Ti3TaN [Pm-3m]; DFT-r2SCAN; cell volume per atom 14.4 Å3/atom